{"compound": "Pd5Cu4", "space_group": "I4/mmm", "system": "(110) surface, 22.7 Å film", "method": "DFT-HSE06", "vacuum work function [eV]": 5.0}
{"compound": "Nb₂RuTa₂(101) surface", "space_group": "I4/mmm, No. 139", "system": "film 9.4 angstroms in thickness", "method": "AM05", "vacuum work function [eV]": 2.9}
{"compound": "Ti2V4W3", "space_group": "P-3m1", "system": "(10-11) surface, 10.2 Å film", "method": "HSEsol", "remark": "doubtful", "vacuum work function [eV]": 3.7}
{"compound": "SiC", "space_group": "Amm2", "system": "(010) surface, 15.7 Å film", "method": "DFT-PBEsol", "remark": "doubtful", "vacuum work function [eV]": 4.4, "expt.": "SiC (phase not stated): work function = 3.5 eV (apparent (Richardson) work function, thermionic emission)"}
{"compound": "Co₂Ge₃", "system": "(010) surface slab, with a thickness of about 10 Å", "method": "vdW-DF3-opt1", "vacuum work function [eV]": 4.7}
{"compound": "CuGe₂La₂Ni(112̄0) surface", "space_group": "P6̄m2, No. 187", "system": "film 4.2 angstroms in thickness", "method": "DFT-PBEsol", "vacuum work function [eV]": 3.8}
{"compound": "Pt₂Rh", "system": "(001) surface slab, thickness ≈ 12 Å, Ni substituted for the outermost Pt", "method": "DFT (LDA)", "vacuum work function [eV]": 4.9}
{"compound": "AuIrTi(100) surface", "space_group": "C2/m, No. 12", "system": "film 4.4 angstroms in thickness", "method": "DFT-HSE06", "vacuum work function [eV]": 4.7}
{"compound": "Se₂V", "system": "neutral vanadium-on-selenium antisite defect in a sheet, 36-site supercell", "method": "DFT (LDA)", "remark": "doubtful", "vacuum work function [eV]": 5.5}
{"compound": "Mo₄NbW(010) surface", "space_group": "Cmm2, No. 35", "system": "film 11.2 angstroms in thickness", "method": "DFT-HSE06", "vacuum work function [eV]": 4.6}
{"compound": "InPd₄Sb₃", "system": "(010) surface slab, thickness ≈ 11 Å, indices referred to the ordered cell, As substituted for the outermost Sb", "method": "HISS+SOC", "vacuum work function [eV]": 5.1}
{"compound": "AgBa₄Mg₃(110) surface", "space_group": "P4/mmm, No. 123", "system": "film 11.9 angstroms in thickness", "method": "DFT-r2SCAN", "vacuum work function [eV]": 2.4}
{"compound": "SrAg5In", "system": "(100) film, about 7 Å thick, with Li for the outermost Ag", "method": "DFT (LDA)", "vacuum work function [eV]": 2.9}
{"compound": "CaGaRhY(010) surface", "space_group": "Amm2, No. 38", "system": "film 6.0 angstroms in thickness", "method": "DFT-PBEsol", "vacuum work function [eV]": 3.4}
{"compound": "HfGe2", "space_group": "Cmcm", "system": "(110) surface, 3.7 Å film", "method": "DFT-HSE06", "vacuum work function [eV]": 3.6}
{"compound": "Al₃NiY(010) surface", "space_group": "Pnma, No. 62", "system": "film 8.0 angstroms in thickness", "method": "r2SCAN+rVV10", "vacuum work function [eV]": 4.1}